Computed values

ordered W₀.₅Mo₀.₅N (space group P6₃/mmc, hexagonal) by MACE-MPA-0 (machine-learned potential) -> volume 10 Å3/atom
MoNaO₃ (space group Pm3̄m, cubic) by CHGNet 0.3.0 (machine-learned potential) -> volume 12 Å3/atom
Sn3SiGe4 (space group Cm), -2.25% uniaxial strain along [010] by GFN1-xTB (tight binding) -> volume 27 Å3/atom
HfO₆Sr₂Zr (space group I4/m, tetragonal) by SevenNet-0 (machine-learned potential) -> volume 14 Å3/atom